Simulation summary

Compound, Symmetry, Functional, Phonon free energy at 50 K [meV per atom], Phonon free energy at 100 K [meV per atom], Phonon free energy at 200 K [meV per atom], Phonon free energy at 298 K [meV per atom], Phonon free energy at 600 K [meV per atom], Phonon free energy at 1000 K [meV per atom]
SnTi2, #194, DFT-r2SCAN, 34, 31, 15, -12, -137, -361
FeV(PO4)2F2, P-1, r2SCAN+U, 87, 86, 79, 65, -8, -158
Cu2CdSiTe2S2, Fmm2, DFT-r2SCAN, 31, 26, 4, -28, -171, -418
V2GaO5, #15, r2SCAN+U, 72, 70, 62, 47, -34, -196
AlSiAsSe, #156, r2SCAN+rVV10, 44, 40, 25, 0.0, -116, -328
β-NaFeO2-type CdGeN2, -, DFT-r2SCAN, 71, 69, 59, 42, -46, -217
Tl3Ca2USe6, C2/m, r2SCAN+rVV10, 19, 11, -19, -61, -232, -520
MoSeS, #164, r2SCAN+rVV10, 46, 44, 32, 11, -95, -293